[GGA-PBEsol] HfTiO4 (I-4m2), at 5 GPa: calculated direct gap Eg,dir = 2.546 eV
[LDA] Fe2Ni (P-3m1): average DOS within approximately ±0.2 eV of the Fermi level = 1.259 states/eV per atom, Fermi-surface average of vF = 2.615 10⁵ m/s, DOS spin polarization near EF = -75.01 %, highest spin magnetic moment among all atomic sites = 2.667 Bohr magnetons
[LAK] Ni4AgPdSn2 (R3m): calculated bandgap = 0.00 eV
[PET-OMat-S (machine-learned potential)] AgCu2Pt (R-3m): bulk modulus K = 149 GPa
[mBJ] ZrSiN2O (Cm): electron band mass = 1.87 mₑ
[RPBE] CdO, 2D form: electron work function = 4.56 eV
[rev-vdW-DF2] CdS2Sn (P4mm): calculated bandgap = 0.00 eV
[AM05] CGe7Si8 (C2): electron band mass = 0.28 mₑ